First-principles data

low-temperature Mn4Al11 by DFT (r2SCAN) → single-crystal elastic constant C24 -5.7 GPa, single-crystal elastic constant C25 5.4 GPa, single-crystal elastic constant C26 -8.9 GPa, single-crystal elastic constant C34 4.7 GPa, single-crystal elastic constant C35 -0.3 GPa, single-crystal elastic constant C36 0.6 GPa
CdAlNpO6 (space group P-31c) by r²SCAN shifted to the HSE06 gap → real part of the refractive index at 589 nm with the electric field perpendicular to c 2.36, index of refraction for c-polarized light (589 nm) 2.15
La3Sn2O (space group Pnma) by DFT (r2SCAN) → calculated energy gap including spin-orbit interaction 0.00 eV
BaSr2CaPt (space group P4/mmm) by DFT (r2SCAN) → Ba-projected spin moment magnitude from a calculation with spin-orbit coupling 0.20 μB, net spin moment μS from a spin-orbit calculation 0.77 μB per formula unit
Au2RuBr6 (space group C2/c) by r²SCAN+rVV10 → average volume of gold atoms by Bader partitioning 26.9 Å3, average volume of ruthenium atoms by Bader partitioning 14.1 Å3, average volume of bromine atoms by Bader partitioning 30.8 Å3
Sr3Ni2Cu2As4 (space group P-3m1) by DFT (r2SCAN) → average volume of strontium atoms by Bader partitioning 18.7 Å3, average volume of nickel atoms by Bader partitioning 15.7 Å3, average volume of copper atoms by Bader partitioning 17.6 Å3, average volume of arsenic atoms by Bader partitioning 27.0 Å3
NaPbMoF6 (space group P-31c) by r²SCAN+U → average volume of sodium atoms by Bader partitioning 8.0 Å3, average volume of lead atoms by Bader partitioning 22.7 Å3, average volume of molybdenum atoms by Bader partitioning 13.0 Å3, average volume of fluorine atoms by Bader partitioning 16.6 Å3
Ba3Pd3Zn (space group C2/m) by DFT (r2SCAN) → shear modulus of elasticity 15.1 GPa, modulus of elasticity 39.5 GPa, Poisson coefficient 0.31, theoretical density 6.69 g/cm^3, hydrostatic bulk modulus 34.3 GPa, universal anisotropy index A^U 0.39